hexagonal C(0001)/tetragonal KAgO(110) by r²SCAN+rVV10 → shortest nearest-neighbor distance across the interface 3.18 Å, interface dipole barrier 0.992 eV
orthorhombic NiSi(011)/orthorhombic LaAsTe(001) by r²SCAN+rVV10 → shortest nearest-neighbor distance across the interface 2.50 Å, interface dipole barrier 1.01 eV
tetragonal HfH2(112)/trigonal AlPO4(0001) by r²SCAN+rVV10 → shortest nearest-neighbor distance across the interface 2.02 Å, interface dipole barrier -2.57 eV
rhombohedral PdCoO2(0001)/cubic Si(100), coincidence cell 3 by r²SCAN+rVV10 → shortest nearest-neighbor distance across the interface 2.22 Å, interface dipole barrier -0.208 eV
hexagonal Hf(0001)/tetragonal Ga2AsP(112) [zincblende (110)] by r²SCAN+rVV10 → shortest nearest-neighbor distance across the interface 2.59 Å, interface dipole barrier 0.282 eV
tetragonal Hf3Ge(100)/cubic C(100) by r²SCAN+rVV10 → shortest nearest-neighbor distance across the interface 2.10 Å
monoclinic Gd3BiO3(001)/cubic Si(111), coincidence cell 2 by r²SCAN+rVV10 → shortest nearest-neighbor distance across the interface 2.96 Å
hexagonal LaCu2(10-11)/orthorhombic AlInN2(010) [wurtzite (10-10)] by r²SCAN+rVV10 → shortest nearest-neighbor distance across the interface 2.26 Å, interface dipole barrier -1.11 eV
face-centered cubic Au(100)/4H SiC(10-10) by r²SCAN+rVV10 → shortest nearest-neighbor distance across the interface 2.13 Å, interface dipole barrier 0.0136 eV
Fm-3m VN(100) on R-3m RbErS2(10-14), fit 2 by r²SCAN+rVV10 → shortest nearest-neighbor distance across the interface 2.29 Å, interface dipole barrier 0.675 eV
body-centered cubic Nb(110)/cubic CeO2(110) by r²SCAN+rVV10 → shortest nearest-neighbor distance across the interface 2.06 Å, interface dipole barrier 1.57 eV
P63/mmc Mg(0001) on P63mc BeO(0001)A by r²SCAN+rVV10 → shortest nearest-neighbor distance across the interface 2.06 Å, interface dipole barrier 1.46 eV